First-principles data

Formula & Symmetry & System & Theory & Remark & ΔE_sub [eV] \\
\hline
Nb2CuCS2 & P3m1 & W_Nb (3-fold site), 1 in 8 & SevenNet-l3i5 (machine-learned potential) & - & 1.5 \\
phi-AgIn2 & I4/mcm & Cd_Ag, 1 in 8 & r2SCAN+D3(BJ) & - & 0.3 \\
D019 WIr3 & - & Mg_Ir, 1 in 18 & r2SCAN & - & 0.8 \\
Th5Pb4 & P63/mcm & As_Pb (9-fold site), 1 in 16 & PBEsol & - & -1.2 \\
FeCo4Ni3B4 & Amm2 & Ru_Co (next to 4 B, 2 Co and 9 Ni), 1 in 12 & r2SCAN & - & 0.5 \\
MgRh3B & C2 & Cu_Mg, 1 in 6 & PET-OMAD-S (machine-learned potential) & - & 1.3 \\
NaHgPO4 & Cmcm & Si_P, 1 in 4 & r2SCAN+D3(BJ) & - & 1.6 \\
Ba3Cu2Fe2O5Se2 & Fmmm & Pb_Cu, 1 in 4 & r2SCAN+rVV10 & not the ground state & 1.6 \\